First-principles data

According to DFT-PBE, Li3NbS4 (P-43m, cubic) (+2.25% (001) biaxial strain) has an energy relative to the unstrained cell of 2.626 meV/atom and a mean in-plane stress, positive in tension of 0.616 GPa. At the PET-OMAD-S (machine-learned potential) level, SnPbGe2 (P3m1, trigonal) shows a bulk modulus of 44 GPa. At the PW91 level, Zn2TiSnO6 (R3, rhombohedral) shows a computed band gap of 2.75 eV. According to DFT (r2SCAN), TaSi2C3 (P3m1, trigonal) has a formation energy of -0.17 eV/atom.